According to r2SCAN, radium lanthanum iron oxide (RaLaFe2O5) [Pbam] has an area of the smallest cell lattice-matched to iron (001) to within 2% of 66 Å² and an epitaxial strain on Fe(001) (best simple match) of 24.5 %.